{"compound": "C4Nb3Ta2", "space_group": "C2/m", "system": "(31-2) surface plane", "method": "r2SCAN", "surface energy σ [J/m²]": 1.9}
{"compound": "Al4Mn3Ru", "space_group": "Pmma", "system": "(001) surface plane", "method": "r2SCAN", "surface energy σ [J/m²]": 1.7}
{"compound": "GaNi3Ta2", "space_group": "P63/mmc", "method": "r2SCAN+rVV10", "shear modulus G [GPa]": 99, "Young's modulus [GPa]": 259}
{"compound": "LaNiZn", "space_group": "P-62m", "system": "(10-10) surface plane, NSP calculation", "method": "r2SCAN", "surface energy σ [J/m²]": 1.1}
{"compound": "MoO3Y", "space_group": "R-3", "method": "r2SCAN+U", "shear modulus G [GPa]": 56, "Young's modulus [GPa]": 151}
{"compound": "Ba12La8Nb7O60SbTi8", "space_group": "P3m1", "method": "HSE06", "calculated bandgap energy [eV]": 4.0}
{"compound": "AlF6LiMg", "space_group": "P321", "method": "r2SCAN", "net magnetic moment μ [Bohr magnetons per atom]": 0.0}
{"compound": "Pt2S2Sc7", "space_group": "C2/m", "system": "(101) surface plane", "method": "r2SCAN", "surface energy σ [J/m²]": 1.1}
{"compound": "Ag2CuO4P", "space_group": "P1", "method": "PBE0", "E_f [eV atom⁻¹]": -1.2}
{"compound": "monoclinic Cu2S3Si", "space_group": "Cc", "method": "HSE06", "mean atomic volume [A^3/atom]": 18}
{"compound": "Mg3O36PbV16", "space_group": "I4", "method": "r2SCAN+U", "E_f [eV atom⁻¹]": -2.5}
{"compound": "Ge2O5Sr", "space_group": "Cmce", "method": "HSE06", "E_f [eV atom⁻¹]": -2.1}